Computed values

decomposition of adsorbed RhCl(CO) to adsorbed RhCl and adsorbed CO on the Rh(111) surface
functional: rev-vdW-DF2
remark: an earlier saddle may be higher
transition-state Rh–O bond length for the bond being broken: 2.75 Å
magnitude of the imaginary vibrational wavenumber at the saddle point, slab kept rigid: 72 cm-1
transition-state net Bader charge of the adsorbate: -0.48 e
ΔZPE‡ (forward): -0.03 eV